First-principles data

DFT-LDA gives the CuPdSr₂As₂(112̄0) surface (P6̄m2) (d_slab = 4.2 Å) (remark: doubtful) a D(E) averaged from about 0.2 eV below to about 0.2 eV above EF of 0.831 states/eV per atom.